Computed values

When C4TiVZr2 in R3m, No. 160 is calculated with PBEsol, the density of electronic states g(E) within roughly 0.2 eV on either side of the Fermi level is 0.323 states/eV per atom, the Hill shear modulus is 180.0 GPa, the VRH-averaged elastic modulus E is 438.2 GPa, the elastic constant C11 is 486.3 GPa, the elastic constant C12 is 135.9 GPa and the elastic constant C13 is 149.9 GPa.
When a (100)-oriented surface of AuNiSn6 in C2/m, No. 12 (film 9.4 angstroms in thickness) is calculated with HSE06, the density of electronic states g(E) within roughly 0.2 eV on either side of the Fermi level is 0.281 states/eV per atom.